Calculated properties

## dissociation of adsorbed CH3CCHC(CH)O into adsorbed CH3CCHC(C)O and H on Mo(321)
harmonic transition-state theory on r²SCAN+rVV10//rev-vdW-DF2 results
remark: the same calculation in rev-vdW-DF2 missed its lab check on barriers
200 °C forward rate constant, log10(k/s⁻¹): 10.4
300 °C forward rate constant, log10(k/s⁻¹): 10.9
400 °C forward rate constant, log10(k/s⁻¹): 11.3
log10 k_b (s⁻¹ per site, unit coverages) at 300 °C: 3.7

## amorphous Ga-Zn oxide (Ga:Zn = 1:2), Zn atom (neighbours O at 1.91, 1.94, 1.96 and 2.00 Å; H at 1.98 Å; nearest metal Zn at 2.91 Å; 1.98 Å from the defect) at interstitial H (charge 0; as H on metal; nearest metals Zn at 1.8 Å, Zn at 1.8 Å, Zn at 2.0 Å, Zn at 2.6 Å and Ga at 2.8 Å)
DFT-r2SCAN results
remark: a learned potential made the glass; the structure isn't a minimum in HSE06; the isotropic part lacks core polarization; this form is never the stable one in HSE06
A_iso(⁶⁷Zn): -28.9 MHz
⁶⁷Zn hyperfine coupling A_xx (smallest-magnitude principal value): -17.1 MHz
⁶⁷Zn hyperfine principal value (intermediate in magnitude): -33.5 MHz
largest-magnitude principal component of the zinc-67 hyperfine interaction: -35.9 MHz

## amorphous WO3 with 4.1 OH per nm² (a model of tungsten's native oxide), carrying the product of O-H* + Ru(EtCp)2 → O-Ru(EtCp)* + EtCpH, reaction Ru(EtCp)* + H2 → RuH* + EtCpH, 1.46 nm² cell
rev-vdW-DF2//r²SCAN+rVV10 results
remark: not checked against measurements; one patch of a glass that a learned potential made; the reference surface relaxed to a lower form
overall reaction energy, separated reactants to separated products: 2.65 eV

## monoclinic hafnium dioxide in #14, substitutional Cr on the Hf site, charge 0, spin 1, about C1 symmetry, nucleus: O with 1 Cr at 2.06 Å and 3 Hf at 2.17 to 2.26 Å, 2.06 Å from the atom with the most spin
DFT-HSE06 results
¹⁷O isotropic hyperfine coupling constant: 1.34 MHz
¹⁷O dipolar hyperfine coupling T (A∥ = a_iso + 2T): 2.23 MHz
e²qQ/h for ¹⁷O: -2.08 MHz
η_EFG: 0.49
Voronoi spin population of the atom: -0.015 electrons
site-projected net spin of s character (PAW sphere): -0.001 electrons

## gaseous Rh(O2CH)3⁻, doublet, anion of: tris(formato)rhodium
ωB97X-D3(BJ) results
energy of zero-point vibrations: 1.936 eV

## the gas-phase reaction Ti(OEt)4 + H2O → Ti(OH)(OEt)3 + EtOH
transition-state theory on PBE0-D3(BJ) results
remark: not checked against measurements; the saddle lies below the separated products; the barrier from the reactants' complex may be much higher
log10 of the pseudo-first-order rate coefficient (s⁻¹) at 200 °C under 100 Pa of the co-reactant: 0.1
log10 of the pseudo-first-order rate coefficient (s⁻¹) at 300 °C under 100 Pa of the co-reactant: 0.3
log10 of the pseudo-first-order rate coefficient (s⁻¹) at 400 °C under 100 Pa of the co-reactant: 0.6

## hydroxylated wurtzite ZnO(0001), with 5.6 bridging OH per nm², surface Zn atom (bonded to 3 O, and to Cl of the adsorbate; 1.3 Å below the adsorbate-free surface's top heavy atom) beside reacted AlMe2Cl (split into C2H6Al (on O) and Cl (on Zn)), coverage 0.92 per nm²
HSE06 ΔSCF on r²SCAN+rVV10 geometries results
remark: its lab check passed, but had no case like this; the slab has an unscreened polarization field; the slab's own field lowers the top's lines by roughly 0.2 eV against the substrate's; its calibration, in a metal, may not carry over; other products may be lower
E_B(Zn 2p3/2) (adsorbate-free surface E_vac = 0, calibrated to one experimental line): 1024.53 eV

## gas-phase reaction H2O + SiF(OSiH3)3 → HF + Si(OH)(OSiH3)3, second reactant: a molecular model of a fluoride; surface modeled: silica
ωB97X-D3(BJ) results
Δ‡S at 298 K and 1 bar (singlet PES, referenced to separated reactants): -171.9 J/(mol K)
ZPVE term in the enthalpy barrier for the singlet channel with respect to infinitely separated reactants: 6.3 kJ/mol